DFT results

1. alpha-quartz-type carbon dioxide: r²SCAN lowest zone-center optical phonon frequency (negative if imaginary) 210.1 cm^-1